DFT results

With rVV10, we obtain for ScHfTe4 (P2/m) an E_f of -0.85 eV atom⁻¹.

Calculations on GeN4Si (P21/c) with hybrid DFT (HSE06) yield a mass per unit volume of 5.580 g cm⁻³, an average nearest-neighbor distance ⟨dNN⟩ of 1.610 Å, an average nearest-neighbor distance around Si (CN = 6) of 1.906 Å and an average nearest-neighbor distance around Ge (CN = 6) of 1.979 Å.

With DFT (PBEsol), we obtain for the Mo_Ga defect in chalcopyrite CuGaSe2 (1/8 substitution) a calculated occupied-unoccupied gap of 0.000 eV.

Calculations on a neutral C vacancy (next to 3 Nb and 3 Ti) in NbTi2C3 (P-3m1) (24-atom cell, from the pure elements) with DFT (PBEsol) yield an energy of formation of 0.77 eV.

Calculations on a neutral H interstitial in Y2ZnAl (P4/mmm) (32-atom cell) with DFT (PBEsol) yield a density of states N(E) averaged over approximately EF ± 0.4 eV of 0.602 states/eV per atom.

Calculations on Br substituting for S (next to 1 Ge) in Ag2GeS3 (Cmc21) (1 in 24) with r2SCAN+SOC (remark: doubtful: it includes the strain energy of another functional's geometry) yield a ΔE_sub of 0.47 eV.

With BEEF-vdW, we obtain for the Ba_i^{×} defect in Al5Ba4CaSn (P-6m2) (vs. pure elements, 33 atoms/cell) (remark: doubtful: it includes the strain energy of another functional's geometry) an energy of formation of 2.34 eV.

With PET-MAD-S 1.6 (machine-learned potential), we obtain for Ca2RaSb2 (P-3m1) a shear modulus (VRH average) of 16.87 GPa, an E_VRH of 43.09 GPa, a C11 of 54.80 GPa, a C12 of 24.91 GPa, a C13 of 21.66 GPa and a C33 of 46.04 GPa.

With hybrid DFT (HSE06), we obtain for AlGaInN4Sc (Pm) a calculated width of the largest electronic gap close to EF of 2.973 eV and a calculated occupied-unoccupied gap of 2.973 eV.

With DFT (PBEsol), we obtain for O3TiZn (P-1) a V/N of 14.1 Å3/atom.

Calculations on HfMnSi2V (C2/m) with PET-OMat-S (machine-learned potential) yield a V/N of 14.5 Å3/atom.

With PET-OMAD-S (machine-learned potential), we obtain for Rh2Ta (Cmmm) a V/N of 14.7 Å3/atom.

Calculations on the As_S defect (next to 3 Sn) in HfS6Se2Sn3 (C2/m) (1/12 substitution) with N12 yield a total spin moment ms of the cell of 0.990 μ_B and a largest atomic spin magnetic moment of 0.210 μ_B.

Calculations on Li2LuS4Y (I-4m2) with MS0 yield a me* of 0.39 m_e.

Calculations on a (11-20) film of CaPtAl2 (about 9 Å thick (on the ordered crystal's own axes), with Ga for the outermost Al) with hybrid DFT (HSE06) yield a work function Φ of 3.87 eV.

With PBEsol0, we obtain for GaN4Sc3 (Pmmm) a calculated width of the largest electronic gap close to EF of 2.070 eV and a calculated occupied-unoccupied gap of 2.070 eV.